surface reaction Ru(CO)₅(ad) → Ru(CO)₄(ad) + CO(ad) on Al-terminated RuAl(100) after deposition of 14.9 Al atoms/nm², surface cell area 1.61 nm² | harmonic transition-state theory on optB88-vdW//rev-vdW-DF2 (remark: the same calculation in rev-vdW-DF2 missed its lab check on clean surfaces' barriers; the surface itself rearranges; the layer is metastable; may be too fast, as any rise to the separated fragments isn't counted; further bonds break past the saddle) | log10 of the reaction probability per collision from the gas (300 °C) 0.0
4H-SiC (P63mc), C on Si's site next to Cl on C's site, on the hexagonal site of C and the quasi-cubic site of Si, net spin 0 μB at charge +1 and 1 μB at charge 0 | r²SCAN (remark: depends on the cell's size; this method missed its lab check) | transition level above valence band (+1/0) 2.16 eV | transition level below conduction band (+1/0) 0.44 eV
silanol-terminated SiO₂ (α-cristobalite, (101) face) with 4.9 single ≡Si–OH sites per nm², N atom (in C6H18N3Zr; bonded to 2 H and Zr; accepting an H bond from O) of the adsorbed product of the step O-Zr(NEtMe)3* + NH3 → O-Zr(NH2)(NEtMe)2* + HNEtMe (earlier: Zr(NEtMe)4 binds at O-H and loses NEtMe as HNEtMe), coverage = 0.61/nm2 | HSE06 ΔSCF on r²SCAN+rVV10 geometries (remark: not checked against measurements; the product may have lower forms) | core-level N 1s binding-energy shift (relative to N bonded to 3 H in gaseous NH3) -2.16 eV
the reaction NH3* → NH2* + H* on Ru(10-15) precovered with 2.2 tmm per nm², 1.35 nm² cell, tmm: trimethylenemethane | harmonic transition-state theory on optB88-vdW//rev-vdW-DF2 (remark: the same calculation in rev-vdW-DF2 missed its lab check on clean surfaces' barriers; the layer has a lower arrangement that the search missed; counts from the reactant's rearranged layer; the top may be too high, as its layer is in a higher form than the reactant's; the search may have missed a lower arrangement of the layer; any barrier to entering the layer is left out) | log10 of the reaction probability per collision from the gas (300 °C, if the layer doesn't block it) -0.8
H interstitial in 1:1:4 (In:Ga:Zn) amorphous In-Ga-Zn oxide, S2 (156-atom structural model) | r²SCAN + transition-state theory (remark: a learned potential made the glass; the activation energy is too high, to judge by measurements) | log10 of the defect's diffusivity in cm²/s (charge +1, at 100 °C) -16.2 | log10 of the defect's diffusivity in cm²/s (charge +1, at 200 °C) -13.1 | log10 of the defect's diffusivity in cm²/s (charge +1, at 300 °C) -11.0 | log10 of the defect's diffusivity in cm²/s (charge +1, at 400 °C) -9.6
thermal ALD of CoSi on Co/Si-terminated CoSi(100) from Co(iPr-amd)2, then SiHCl3, then H2, doses: 10 Pa for 2 s then 100 Pa for 10 s then 100 Pa for 10 s, with 5 s purges, iPr-amd: N,N'-diisopropylacetamidinate | a mean-field microkinetic model on r²SCAN+rVV10//rev-vdW-DF2 (worse than guessing on published processes) (remark: this model missed its lab check; growth from the precursor alone may be false; the precursor already loosens a ligand as it lands; the model has no sink for the precursor's carbon, so any that stays limits growth; some by-products' volatility is assumed; the precursor may be bound too weakly, as this method favours another spin; the slab's lower magnetic state isn't used; self-limited growth) | net Co growth per cycle (300 °C) 3.1 atoms/nm² | net Si growth per cycle (300 °C) 3.1 atoms/nm² | net Co growth per cycle (400 °C) 1.6 atoms/nm² | net Si growth per cycle (400 °C) 1.6 atoms/nm²
am-Ga₂O₃, Ga atom (neighbours O at 1.85, 1.92, 1.92, 1.97 and 2.22 Å; nearest metal Ga at 2.95 Å; 3.56 Å from the defect) at an O vacancy (charge +2; the missing O was bonded to 3 Ga; nearest metals Ga at 1.6 Å, Ga at 2.1 Å, Ga at 2.2 Å, Ga at 3.1 Å and Ga at 3.3 Å) | LAK ΔSCF on r²SCAN geometries (remark: not checked against measurements; a learned potential made the glass; includes a lasting rearrangement of the glass; without the cell's charged background, about 0.2 eV higher per unit of positive charge) | core-level Ga 2p binding-energy shift (relative to its element's mean in the defect-free film) 0.31 eV
O vacancy with 2 La in place of 2 Hf beside it near the interface of orthorhombic HfO2(100) on amorphous SiO2, offset 0.3 Å from interface no. 1 toward the interior of the orthorhombic HfO₂ | TASK (remark: one site in one model; a metastable level in HSE06; involves a charge at which the stack's own anions bond to each other; the same calculation in HSE06 missed its lab check) | transition level above valence band of orthorhombic HfO2 (+2/+1) 0.49 eV